We ran LDA on NbTi2C2N [I4mm, No. 107] and found that its DOS near EF (about ±0.2 eV) is 0.344 states/eV per atom.

We ran PBEsol on W2GeSi [P-6m2] and found that its DOS near EF (about ±0.2 eV) is 0.326 states/eV per atom, its Fermi velocity averaged over the Fermi surface is 4.553 10⁵ m/s, its VRH shear modulus G is 116.4 GPa, its isotropic Young's modulus in the Voigt–Reuss–Hill (VRH) scheme is 297.7 GPa, its elastic constant C11 is 298.5 GPa and its elastic constant C12 is 139.9 GPa.

We ran PBE+U on CoPtO2 delafossite (+4.5% biaxial strain in the (0001) plane) (remark: doubtful) and found that its DOS near EF (about ±0.2 eV) is 0.115 states/eV per atom.

We ran PBE on W2Nb [P-3m1, No. 164] and found that its DOS near EF (about ±0.2 eV) is 0.447 states/eV per atom and its Fermi velocity averaged over the Fermi surface is 7.785 10⁵ m/s.

When A15 Nb3Sb is calculated with PW91 (remark: doubtful), the DOS near EF (about ±0.2 eV) is 0.479 states/eV per atom.

When hexagonal rhenium diboride (+1% uniaxial strain along [0001], other dimensions held) is calculated with PBE, the DOS near EF (about ±0.2 eV) is 0.226 states/eV per atom, the strain energy is 2.855 meV atom⁻¹ and the uniaxial stress (+ tensile, − compressive) is 9.812 GPa.

We ran PW91 on Nb2CN [P3m1, No. 156] and found that its DOS near EF (about ±0.2 eV) is 0.702 states/eV per atom and its Fermi velocity averaged over the Fermi surface is 3.651 10⁵ m/s.

We ran PBE on hexagonal vanadium diboride and found that its DOS near EF (about ±0.2 eV) is 0.411 states/eV per atom and its Fermi velocity averaged over the Fermi surface is 4.833 10⁵ m/s.

We ran LDA on shandite-type Ni3Sn2S2 [R-3m] and found that its DOS near EF (about ±0.2 eV) is 0.520 states/eV per atom.

We ran r2SCAN on MoW2 [I4/mmm] (on the lattice of NbW2) and found that its DOS near EF (about ±0.2 eV) is 0.479 states/eV per atom, its Fermi velocity averaged over the Fermi surface is 7.327 10⁵ m/s, its intraband plasma frequency ωp (isotropic average) is 7.276 eV, its free-carrier plasma energy in the ab plane is 7.282 eV, its c-axis unscreened plasma energy is 7.266 eV and its directionally averaged resistivity–mean free path product is 8.537 10⁻¹⁶ Ω m².

When D022 Pd3Nb [I4/mmm, No. 139] is calculated with revPBE, the DOS near EF (about ±0.2 eV) is 0.469 states/eV per atom and the Fermi velocity averaged over the Fermi surface is 4.578 10⁵ m/s.

When gray tin (tin) (-3% biaxial strain in the (001) plane) is calculated with LDA, the DOS near EF (about ±0.2 eV) is 0.054 states/eV per atom, the strain energy is 13.77 meV atom⁻¹ and the mean in-plane stress σ∥ (positive = tensile) is -2.227 GPa.